First-principles data

| Formula | Space group | Functional | Result |
|---|---|---|---|
| Ag4I3Br | Pm-3m | r²SCAN+rVV10 | electron effective mass for density of states calculations 0.29 m₀; electron effective mass in the lightest direction 0.29 m₀; heaviest principal electron mass 0.29 m₀; energy separation to the next conduction band at the CBM 0.51 eV; hole density-of-states effective mass 1.51 m₀; effective hole mass m_h* along the direction of smallest mass 0.49 m₀ |
| RaSrMg2Se4 | Cm | r²SCAN+rVV10 | volumetric mass density 4.88 g/cm³; atomization energy per atom 4.11 eV/atom |